First-principles data

1. low-density amorphous structure of InGaZnO₄ at 5.24 grams per cubic centimetre, O atom (bonded to 1 In and 3 Zn at 1.92 to 2.38 Å), defect-free, melt-quenched sample 3: LAK on r2SCAN geometries (remark: such values missed their lab check; a learned potential made the glass; the sign means little, as η is near 1) C_Q (e²qQ/h) of ¹⁷O 3.71 MHz